DFT results

| Compound | Symmetry | Case | Method | Remark | Result |
|---|---|---|---|---|---|
| tetragonal scheelite bismuth vanadium tetraoxide | - | O-site Cl, 3.12% Cl doping | r2SCAN+rVV10 | - | net spin moment of the cell 1 μB |
| MnV₂O₆ (manganese(II) metavanadate) | #12 | neutral vacant O site (site 3 of 3), periodic cell with 27 atoms | DFT-LDA | - | net spin moment of the cell 15 μB; largest spin moment on one atom 4.402 μB |
| InGaO₃ | #161 | neutral vacant In site, periodic cell with 40 atoms | DFT (PBEsol) | - | net spin moment of the cell 2.998 μB; largest spin moment on one atom 0.385 μB |
| CrSe2 | P63/mmc | neutral B interstitial, under +1% of biaxial strain in the (0001) plane, 24-atom cell | rev-vdW-DF2 | - | net spin moment of the cell 1 μB; largest spin moment on one atom 0.598 μB |
| w-boron nitride | #186 | N-site S, 1 out of 36 | DFT (PBEsol) | doubtful: the moment doesn't fit the electron count, so bands are partly filled on this k-mesh | net spin moment of the cell 0.778 μB; largest spin moment on one atom 0.029 μB |
| BaCd₂CSe | #156 | neutral Se-on-Cd antisite (7-fold site), -1% biaxial epitaxial strain on (0001) (ordered-phase indexing), 30-atom simulation cell | DFT (PBE) | - | net spin moment of the cell 2 μB; largest spin moment on one atom 0.543 μB |
| Mg₇ZnO₈ | #65 | Mg-site Au (site 3 of 3), 7.14% Au doping | DFT-LDA | - | net spin moment of the cell 1 μB; largest spin moment on one atom 0.475 μB |
| VInB₂O₆ | #148 | vanadium-site Sn, 1 out of 4 | DFT (PBE) | - | net spin moment of the cell 7.001 μB; largest spin moment on one atom 2.113 μB |
| AlF3 | Pm-3m | neutral Li interstitial, 32-atom cell | mBJ | doubtful | net spin moment of the cell 0.407 μB; largest spin moment on one atom 0.014 μB |
| Sc₂Ge₂Te₅ | #164 | neutral Te-on-Ge antisite, periodic cell with 36 atoms | DFT-LDA | doubtful: the moment doesn't fit the electron count, so bands are partly filled on this k-mesh | net spin moment of the cell 1.357 μB; largest spin moment on one atom 0.450 μB |
| Hf₃ZrS₃Se₅ | #156 | Hf-site Bi (site 3 of 3), 1 out of 9 | PBE+D3(BJ) | doubtful | net spin moment of the cell 0.068 μB; largest spin moment on one atom 0.008 μB |
| orthorhombic silicon(IV) selenide | - | Si-site Al, 8.33% Al doping, +1% biaxial strain in the (100) plane | DFT-LDA | doubtful: the moment doesn't fit the electron count, so bands are partly filled on this k-mesh | net spin moment of the cell 0.690 μB; largest spin moment on one atom 0.039 μB |
| Al₃Ta₃N₈ | #6 | neutral vacant Al site (site 3 of 3), periodic cell with 42 atoms | DFT (PBE) | - | net spin moment of the cell 3 μB; largest spin moment on one atom 0.483 μB |
| Mg2SnGeO6 | R3 | neutral Ge vacancy, 40-atom cell | DFT (PBE) | - | net spin moment of the cell 4 μB; largest spin moment on one atom 0.345 μB |
| Cd₂SeTe | #160 | Se-site Bi, 1 out of 7 | DFT (r2SCAN) | - | net spin moment of the cell 1 μB; largest spin moment on one atom 0.377 μB |
| Sc₂YInAl₂N₆ | #1 | N-site C (site 2 of 6), 5.56% C doping | DFT (PBE) | - | net spin moment of the cell 1 μB; largest spin moment on one atom 0.352 μB |
| Al₂PAs | #115 | neutral vacant P site (site 1 of 2), periodic cell with 24 atoms | DFT (PBEsol) | doubtful | net spin moment of the cell 0.334 μB; largest spin moment on one atom 0.025 μB |
| GeSi3 | P3m1 | P substituting for Si (site 8 of 12), 1 in 48 | DFT (r2SCAN) | doubtful: the moment doesn't fit the electron count, so bands are partly filled on this k-mesh | net spin moment of the cell 0.778 μB; largest spin moment on one atom 0.036 μB |
| 3C-carborundum | - | C-site P, 1 out of 27 | vdW-DF-C09 | doubtful | net spin moment of the cell 0.142 μB; largest spin moment on one atom 0.004 μB |
| TiHfO₄ | #216 | Hf-site Ga, 1 out of 4 | DFT (PBEsol) | doubtful | net spin moment of the cell 0.195 μB; largest spin moment on one atom 0.024 μB |
| ilmenite-type MnNiO₃ | - | neutral O interstitial, periodic cell with 40 atoms | DFT (r2SCAN) | - | net spin moment of the cell 8 μB; largest spin moment on one atom 2.426 μB |
| GaSe (gallium monoselenide) | - | Ga-site Si in a sheet, biaxial ε∥ = +2%, doping level 1 in 18 | hybrid DFT (HSE06) | doubtful | net spin moment of the cell 1 μB |
| Al₆P₅As | #156 | neutral vacant P site (site 2 of 5), periodic cell with 48 atoms | vdW-DF-C09 | doubtful: the moment doesn't fit the electron count, so bands are partly filled on this k-mesh | net spin moment of the cell 0.778 μB; largest spin moment on one atom 0.135 μB |
| Al₄P₃As | #38 | neutral vacant P site (site 1 of 2), periodic cell with 32 atoms | DFT (PBEsol) | doubtful | net spin moment of the cell 0.333 μB; largest spin moment on one atom 0.029 μB |
| HfZrO₄ (hafnium zirconate) | #115 | O-site F (next to 2 Zr), 12.5% F doping | DFT (PBE) | doubtful | net spin moment of the cell 1 μB |
| rock-salt cadmium monoxide | - | O-site N, 1 out of 16 | DFT (PBE) | doubtful: the moment doesn't fit the electron count, so bands are partly filled on this k-mesh | net spin moment of the cell 0.859 μB; largest spin moment on one atom 0.259 μB |
| AlAs (aluminium arsenide) | - | As-site Se, 1 out of 16 | DFT (r2SCAN) | doubtful | net spin moment of the cell 0.092 μB; largest spin moment on one atom 0.001 μB |
| LuAl3O6 | Cm | neutral Al vacancy (site 2 of 3), 30-atom cell | DFT (PBE) | - | net spin moment of the cell 3 μB; largest spin moment on one atom 0.541 μB |
| Al₄PAs₂Sb | #25 | neutral vacant P site, periodic cell with 32 atoms | revPBE+D3(BJ) | - | net spin moment of the cell 1 μB; largest spin moment on one atom 0.338 μB |
| Ge₃BrI₅ | #156 | Ge-site In (site 2 of 3), 16.7% In doping | DFT (r2SCAN) | doubtful | net spin moment of the cell 0.278 μB; largest spin moment on one atom 0.091 μB |
| WMoSSe₃ | #156 | neutral vacant W site, periodic cell with 24 atoms | rev-vdW-DF2 | doubtful: the moment doesn't fit the electron count, so bands are partly filled on this k-mesh | net spin moment of the cell 0.746 μB; largest spin moment on one atom 0.070 μB |
| Mg₂SnSiN₄ | #82 | neutral Mg-on-Si antisite, periodic cell with 40 atoms | DFT (r2SCAN) | - | net spin moment of the cell 2 μB; largest spin moment on one atom 0.248 μB |